DFT (r2SCAN) gives the (110) face of NaPt2Zn4 in P4_2/mnm, tetragonal a WF of 4.33 eV. RPA, on RPBE's structures predicts that the (110) surface of CsCl-type LiAg in Pm-3m (remark: relaxed again to a volume 10% larger than its try's) has a RPA adsorption energy of CO of -0.20 eV. hybrid DFT (HSE06) gives Ba2Nd2Fe4O11 in Cmmm, orthorhombic (remark: 4f moments left out) a highest magnetic moment on any atom of 3.88 μ_B, a magnetic polarization J of 0.00 T and an energy advantage of parallel spin alignment over the best alternative arrangement of -266 meV per magnetic atom. DFT (r2SCAN) predicts that the neutral point defect V_O in bixbyite indium sesquioxide in Ia-3, cubic has a change in net magnetic moment per vacancy of 0.00 μ_B. r2SCAN+rVV10 gives YMoO3 in Pnma, orthorhombic a modulus of rigidity (G) of 73 GPa and a Young's modulus of 195 GPa. DFT (r2SCAN) gives La3Pt2Cu in Pnma, orthorhombic a modulus of rigidity (G) of 15 GPa and a Young's modulus of 42 GPa. r2SCAN+rVV10 gives InAlSe2 in I4/mcm a heat of formation of -0.83 eV atom⁻¹. DD-r2SCANH with spin-orbit coupling predicts that CdZn4S5 in P6_3mc, hexagonal has a smallest vertical gap relative to the band gap Eg, both from DD-r2SCANH of 0.00 eV.